r²SCAN+rVV10 run on potassium aluminum molybdate in P-3m1, #164 finished: K0 = 50 GPa
r²SCAN+rVV10 run on Zn2NBr in Pnma finished: formation enthalpy = -0.5 eV/atom